DFT results

| Formula | System | Functional | Remark | ΔBE(Zr 3d5/2) vs. the substrate peak [eV] | Initial-state contribution to the Zr 3d5/2 core-level shift relative to the substrate peak [eV] | Final-state component of the Zr 3d5/2 CLS (referenced to the substrate line) [eV] |
|---|---|---|---|---|---|---|
| hydroxylated m-ZrO2(-111) at a bridging OH coverage of 4.5 nm⁻² | surface Zr atom (bonded to 7 O and H; 1.2 Å below the adsorbate-free surface's top heavy atom) beside intact adsorbed SiH2(NHtBu)2, coverage 0.75 per nm² | r²SCAN ΔSCF on r²SCAN+rVV10 geometries | its lab check passed, but had no case like this; a bond of the surface opens; less sure for a transition metal in a compound | 0.34 | 0.34 | 0.00 |